Calculated properties

| formula | space group | case | theory | result |
|---|---|---|---|---|
| calcium palladium aluminum silicide CaPdAlSi₂ | #119 | (102) surface | r²SCAN | E_surf 1.16 J m-2 |
| CoNi₂OsIr₂Pt₄(001) slab | #123 | slab: large | r²SCAN | N adsorption energy (r2SCAN) -0.83 eV |
| SrNi4B | Pnma | (001) surface, another cut, no spin | r²SCAN | E_surf 1.31 J m-2 |
| Tl2Ca4Te5 | P-3m1 | (0001) surface | r²SCAN | E_surf 0.07 J m-2 |
| intermetallic La₃Mg₃Ni₂Rh | #189 | - | r²SCAN | heat of formation -0.34 eV per atom |
| lithium vanadium sulfide Li₂VS₂ | #164 | - | r²SCAN | average volume per atom 15.3 Å³/atom |
| thallium silicide TlSi₉ | #166 | - | r2SCAN+rVV10 | heat of formation 0.05 eV per atom |
| aluminum lead silicide Al₄₇PbSi₁₆ | #139 | - | PBEsol | bulk modulus B 81 GPa |
| β-CsSnI₃ | - | - | r2SCAN+rVV10 | heat of formation -1.05 eV per atom |
| palladium gold lead phosphide PdAuPbP₂ | #63 | (110) surface, slab: large | r²SCAN | r2SCAN Ead(CO) -0.58 eV |
| Zn₃BN₃ | #194 | - | r²SCAN | bulk modulus B 140 GPa |
| intermetallic Ta₂Co₃Al | #166 | - | r²SCAN | heat of formation -0.24 eV per atom |
| ordered ZnTe₀.₇₅Se₀.₂₅(110) slab | #215 | - | r2SCAN+rVV10 | E_surf 0.44 J m-2 |
| Na₂SrTeI₂(001) slab | #59 | against: InP | band alignment (HSE06, as a correction to r2SCAN+rVV10) | HSE06 conduction band offset relative to InP for the most stable surface 2.36 eV; HSE06 hole injection barrier from InP at the lowest-energy surface -0.45 eV; lowest carrier injection barrier from InP calculated with the HSE06 hybrid functional -0.45 eV |
| LiCaCd(BF₄)F₄ | #119 | - | r²SCAN | net magnetization 0.00 Bohr magnetons per atom |
| Ti4AuAl11 | I4/mmm | - | r²SCAN | heat of formation -0.47 eV per atom |